{"formula": "MgO", "sg": "Fm-3m", "case": "on the r2SCAN structure", "xc": "G0W0@r2SCAN", "calculated band gap [eV]": 8.13, "lab value": "band gap 7.7 eV (approximate)"}